Calculated properties

When V<sub>4</sub>Ni<sub>2</sub>C (Fd-3m) is calculated with r²SCAN, the ρ<sub>calc</sub> is 6.90 g cm⁻³, the energy relative to competing phases is -13 meV/atom, the cohesive energy is 5.46 eV/atom and the DOS at the Fermi level is 0.44 per eV per atom.